Calculated properties

Task: estimate the rVV10 result for a two-dimensional (2D) nanosheet of TiSn2TaS8 (P2/m) (1 ML) (remark: doubtful: the cells may differ in a second way, such as a distortion that only some of them made, so their differences needn't come from the stated change).
Answer: average DOS within approximately ±0.2 eV of the Fermi level 0.226 states/eV per atom

Task: estimate the PBEsol result for the (100) face of Fe2Pd8Sb (C2/m) (thickness t = 20.0 Å).
Answer: average DOS within approximately ±0.2 eV of the Fermi level 0.661 states/eV per atom, spin polarization around the Fermi energy -47.64 % and maximum local spin moment 3.362 μ_B

Q: What does HISS give for the (11-20) face of Cu2Al3 (P-3m1) (thickness t = 4.1 Å)?
A: The average DOS within approximately ±0.2 eV of the Fermi level is 0.260 states/eV per atom.

Q: What does rev-vdW-DF2 give for a film with its surfaces parallel to the (0001) planes of NbRu3 (~9 Å thick, outermost Ru replaced by Pt) (remark: doubtful)?
A: The average DOS within approximately ±0.2 eV of the Fermi level is 0.726 states/eV per atom.